Simulation summary

ordered In0.5Ga0.5Sb in P3m1 by PBE+D3(BJ) => volume 32.3 Å³ per atom
Al3PAs2 in P3m1, at the lattice parameters of Ga3PAs2 by GFN1-xTB (tight binding) => bulk modulus 42 GPa
RbAgI2 in P-3m1, 2 GPa by HSE06 => calculated band gap 3.51 eV
Fe2GeS4 in Fd-3m, +1.6% biaxial strain in the (001) plane by PBEsol => density of states within about 0.4 eV of the Fermi level 0.591 states/eV per atom, energy relative to the unstrained cell 3.936 meV/atom, mean in-plane stress, positive in tension 2.537 GPa
NaLaZr2O6 in P4/mmm, at 12 GPa by revPBE+U => calculated band gap 3.33 eV
ZrVS2Se2 in Pm, +1% [001] uniaxial strain by PBE+D3(BJ) => lattice constant a 5.745 Å, lattice constant b 3.470 Å, lattice constant c 6.091 Å, density 4.981 g/cm³, mean distance to the nearest neighbour 2.460 Å, shortest distance from Se to its first shell of neighbours 2.535 Å
In2Ga2N3As in Pm, -1.5% [100] uniaxial strain by PET-OMAD-S (machine-learned potential) => energy relative to the unstrained cell 1.996 meV/atom, uniaxial stress, positive in tension -2.760 GPa
ZrSiC2 in R3m, +1.2% biaxial strain in the (0001) plane by PBEsol => lowest optical phonon at the zone centre (negative if imaginary) 134.3 cm⁻¹
Hf2ZrS3Se3 in P3m1 by PBE+D3(BJ) => lattice constant a 3.665 Å, lattice constant c 17.72 Å, density 6.293 g/cm³, mean distance to the nearest neighbour 2.600 Å
Fe2CoCu in P4/mmm by PBEsol => volume 11.0 Å³ per atom
TaNb2VO10 in Pm, -1.5% uniaxial strain along [100] by CHGNet 0.3.0 (machine-learned potential) => volume 13.9 Å³ per atom
rutile TiO2 in P42/mnm by PBE (remark: doubtful: it includes the strain energy of another functional's geometry) => formation energy -2.99 eV per atom [experiment: formation enthalpy -944.75 kJ/mol (rutile, 298.15 K, oxygen combustion calorimetry)]